Task: estimate the HSE06 hybrid DFT result for (S<sub>8</sub>)<sub>3</sub>(AsI<sub>3</sub>) (space group R3m).
Answer: calculated direct band gap 3.23 eV